Calculated properties

With PBEsol+DMFT, we obtain for Ni3Rh2 [Immm, orthorhombic] (biaxially strained by -1% in the (100) plane) a largest lasting magnetic moment of any d shell in the paramagnetic regime of 0.245 Bohr magnetons, a largest instantaneous d-shell magnetic moment of 1.262 Bohr magnetons and a quasiparticle mass enhancement 1/Z of 1.641. Calculations on Heusler SnRu2Zr (biaxially strained by -1% in the (001) plane) with PBEsol+DMFT yield a largest lasting magnetic moment of any d shell in the paramagnetic regime of 0.000 Bohr magnetons and a largest instantaneous d-shell magnetic moment of 1.434 Bohr magnetons. Calculations on ruthenium [Pm-3n, cubic] with PBEsol+DMFT yield a largest lasting magnetic moment of any d shell in the paramagnetic regime of 0.216 Bohr magnetons, a largest instantaneous d-shell magnetic moment of 1.611 Bohr magnetons and a quasiparticle mass enhancement 1/Z of 1.293. With PBEsol+DMFT, we obtain for MnZn2CoSe4 [P-42m] a largest lasting magnetic moment of any d shell in the paramagnetic regime of 4.673 Bohr magnetons and a largest instantaneous d-shell magnetic moment of 4.708 Bohr magnetons. Calculations on CoCdS2 [P-4m2, tetragonal] with PBEsol+DMFT (remark: not the ground state) yield a largest lasting magnetic moment of any d shell in the paramagnetic regime of 2.876 Bohr magnetons and a largest instantaneous d-shell magnetic moment of 2.902 Bohr magnetons. With PBEsol+DMFT, we obtain for Ta2Mo3W [Cmmm] a largest lasting magnetic moment of any d shell in the paramagnetic regime of 0.047 Bohr magnetons, a largest instantaneous d-shell magnetic moment of 1.726 Bohr magnetons and a quasiparticle mass enhancement 1/Z of 1.057. With PBEsol+DMFT, we obtain for Pd2CaAsP3 [Imm2, orthorhombic] a largest lasting magnetic moment of any d shell in the paramagnetic regime of 0.000 Bohr magnetons, a largest instantaneous d-shell magnetic moment of 0.709 Bohr magnetons and a quasiparticle mass enhancement 1/Z of 1.015. With PBEsol+DMFT, we obtain for GaAgMn [P63/mmc, hexagonal] a largest lasting magnetic moment of any d shell in the paramagnetic regime of 3.478 Bohr magnetons and a largest instantaneous d-shell magnetic moment of 3.628 Bohr magnetons. With PBEsol+DMFT, we obtain for MoW3C4 [P-6m2, hexagonal] a largest lasting magnetic moment of any d shell in the paramagnetic regime of 0.000 Bohr magnetons, a largest instantaneous d-shell magnetic moment of 1.702 Bohr magnetons and a quasiparticle mass enhancement 1/Z of 1.017. Calculations on marcasite iron ditelluride [Pnnm, orthorhombic] (at p = 1.5 GPa) with PBEsol+DMFT yield a largest lasting magnetic moment of any d shell in the paramagnetic regime of 0.069 Bohr magnetons and a largest instantaneous d-shell magnetic moment of 1.559 Bohr magnetons. Calculations on vanadium disulfide [P63mc, hexagonal] with PBEsol+DMFT yield a largest lasting magnetic moment of any d shell in the paramagnetic regime of 0.460 Bohr magnetons, a largest instantaneous d-shell magnetic moment of 1.835 Bohr magnetons and a quasiparticle mass enhancement 1/Z of 1.496. With PBEsol+DMFT, we obtain for SrCu3O4 [Cmmm] a largest lasting magnetic moment of any d shell in the paramagnetic regime of 0.471 Bohr magnetons, a largest instantaneous d-shell magnetic moment of 0.910 Bohr magnetons and a quasiparticle mass enhancement 1/Z of 3.434. Calculations on GaNi2In [P4/mmm, tetragonal] with PBEsol+DMFT yield a largest lasting magnetic moment of any d shell in the paramagnetic regime of 0.040 Bohr magnetons, a largest instantaneous d-shell magnetic moment of 0.949 Bohr magnetons and a quasiparticle mass enhancement 1/Z of 1.231. Calculations on RuGeSi [P-62m, hexagonal] with PBEsol+DMFT yield a largest lasting magnetic moment of any d shell in the paramagnetic regime of 0.079 Bohr magnetons, a largest instantaneous d-shell magnetic moment of 1.457 Bohr magnetons and a quasiparticle mass enhancement 1/Z of 1.108. Calculations on γ-CuTi-type AgTi with PBEsol+DMFT yield a largest lasting magnetic moment of any d shell in the paramagnetic regime of 0.100 Bohr magnetons, a largest instantaneous d-shell magnetic moment of 1.673 Bohr magnetons and a quasiparticle mass enhancement 1/Z of 1.130. Calculations on MnTa3S8 [R-3m, rhombohedral] with PBEsol+DMFT yield a largest lasting magnetic moment of any d shell in the paramagnetic regime of 3.844 Bohr magnetons and a largest instantaneous d-shell magnetic moment of 3.975 Bohr magnetons. Calculations on TaFeNiGa [I-4m2] with PBEsol+DMFT yield a largest lasting magnetic moment of any d shell in the paramagnetic regime of 0.868 Bohr magnetons, a largest instantaneous d-shell magnetic moment of 1.847 Bohr magnetons and a quasiparticle mass enhancement 1/Z of 1.981. Calculations on InRu2Nb [R-3m, rhombohedral] (lattice fixed to that of CrRu2In) with PBEsol+DMFT yield a largest lasting magnetic moment of any d shell in the paramagnetic regime of 0.050 Bohr magnetons and a largest instantaneous d-shell magnetic moment of 1.647 Bohr magnetons. With PBEsol+DMFT, we obtain for Co2VTiSb2 [P-4m2, tetragonal] a largest lasting magnetic moment of any d shell in the paramagnetic regime of 1.135 Bohr magnetons, a largest instantaneous d-shell magnetic moment of 2.176 Bohr magnetons and a quasiparticle mass enhancement 1/Z of 1.797. With PBEsol+DMFT, we obtain for Rh2PtSc [P4/mmm, tetragonal] (at p = 10 GPa) a largest lasting magnetic moment of any d shell in the paramagnetic regime of 0.079 Bohr magnetons, a largest instantaneous d-shell magnetic moment of 1.225 Bohr magnetons and a quasiparticle mass enhancement 1/Z of 1.096. With PBEsol+DMFT, we obtain for Ni3IrZr2 [R-3m, rhombohedral] a largest lasting magnetic moment of any d shell in the paramagnetic regime of 0.069 Bohr magnetons, a largest instantaneous d-shell magnetic moment of 1.052 Bohr magnetons and a quasiparticle mass enhancement 1/Z of 1.207. Calculations on LiNbO3-type zinc metatitanate [R3c, rhombohedral] (biaxially strained by +1.5% in the (0001) plane) with PBEsol+DMFT yield a largest lasting magnetic moment of any d shell in the paramagnetic regime of 0.000 Bohr magnetons and a largest instantaneous d-shell magnetic moment of 1.165 Bohr magnetons. Calculations on PtTiCuAl [P42/mmc] with PBEsol+DMFT yield a largest lasting magnetic moment of any d shell in the paramagnetic regime of 0.588 Bohr magnetons, a largest instantaneous d-shell magnetic moment of 1.716 Bohr magnetons and a quasiparticle mass enhancement 1/Z of 1.685. Calculations on Nb2PtNi [Cmmm] with PBEsol+DMFT yield a largest lasting magnetic moment of any d shell in the paramagnetic regime of 0.099 Bohr magnetons, a largest instantaneous d-shell magnetic moment of 1.731 Bohr magnetons and a quasiparticle mass enhancement 1/Z of 1.203. Calculations on CuAl2-type iron digermanide (biaxially strained by +2.4% in the (110) plane, cell otherwise fixed) with PBEsol+DMFT yield a largest lasting magnetic moment of any d shell in the paramagnetic regime of 1.037 Bohr magnetons, a largest instantaneous d-shell magnetic moment of 1.961 Bohr magnetons and a quasiparticle mass enhancement 1/Z of 2.781. Calculations on InMo4C2As [P-6m2, hexagonal] with PBEsol+DMFT yield a largest lasting magnetic moment of any d shell in the paramagnetic regime of 0.144 Bohr magnetons, a largest instantaneous d-shell magnetic moment of 1.758 Bohr magnetons and a quasiparticle mass enhancement 1/Z of 1.117. With PBEsol+DMFT, we obtain for CsCl-type InRh a largest lasting magnetic moment of any d shell in the paramagnetic regime of 0.093 Bohr magnetons, a largest instantaneous d-shell magnetic moment of 1.142 Bohr magnetons and a quasiparticle mass enhancement 1/Z of 1.140. Calculations on AgPd2V [P4/mmm, tetragonal] with PBEsol+DMFT yield a largest lasting magnetic moment of any d shell in the paramagnetic regime of 0.941 Bohr magnetons, a largest instantaneous d-shell magnetic moment of 2.165 Bohr magnetons and a quasiparticle mass enhancement 1/Z of 1.645. Calculations on MoB2 [Pmmn] with PBEsol+DMFT yield a largest lasting magnetic moment of any d shell in the paramagnetic regime of 0.057 Bohr magnetons, a largest instantaneous d-shell magnetic moment of 1.728 Bohr magnetons and a quasiparticle mass enhancement 1/Z of 1.081. With PBEsol+DMFT, we obtain for VCu2 [Cmcm] a largest lasting magnetic moment of any d shell in the paramagnetic regime of 1.377 Bohr magnetons, a largest instantaneous d-shell magnetic moment of 2.344 Bohr magnetons and a quasiparticle mass enhancement 1/Z of 2.478. With PBEsol+DMFT, we obtain for 1T-TiSe2 [P-3m1] a largest lasting magnetic moment of any d shell in the paramagnetic regime of 0.053 Bohr magnetons, a largest instantaneous d-shell magnetic moment of 1.470 Bohr magnetons and a quasiparticle mass enhancement 1/Z of 1.096. Calculations on Ni2Pt2Mn [C2/m, monoclinic] with PBEsol+DMFT (remark: not the ground state) yield a largest lasting magnetic moment of any d shell in the paramagnetic regime of 3.765 Bohr magnetons and a largest instantaneous d-shell magnetic moment of 3.894 Bohr magnetons.